First-principles data

When the Ir$_\text{Si}$ defect in α-quartz silicon dioxide (charge -3, spin 1, about C1 symmetry, nucleus: O with 1 Si at 1.56 Å and 1 Ir at 2.18 Å, 2.18 Å from the atom with the most spin) is calculated with HSE06 (remark: the ground state is unsure), the isotropic ¹⁷O hyperfine coupling a is -58.1 MHz, the axial ¹⁷O hyperfine coupling b (A∥ = a + 2b) is -9.30 MHz, the quadrupole coupling eQVzz/h of ¹⁷O is -3.88 MHz, the field-gradient asymmetry η is 0.62, the net spin on the atom (in its Voronoi cell) is 0.150 electrons and the net s spin on the atom (in its PAW sphere) is 0.014 electrons.